Computed values

Cu2HgSiTe3S (space group Cm, monoclinic) by vdW-DF2 -> energy of mixing ΔE_mix (reference states: Cu2HgSiTe4 and Cu2HgSiS4, both in space group I-42m) 16.65 meV per atom